First-principles data

According to DFT-PBEsol, a 2-atom Au cluster on Ta(110) (lowest form found, unreacted with the surface) (remark: the same calculation in r2SCAN+rVV10 missed its lab check) has a binding energy per atom relative to isolated adatoms (positive = bound) of -0.02 eV, a ΔE for detaching one adatom to infinite separation on the surface of -0.04 eV, an E/atom above the bulk metal of -0.83 eV and an average energy per atom needed to remove all atoms of the cluster from the surface to vacuum as free atoms of 4.56 eV.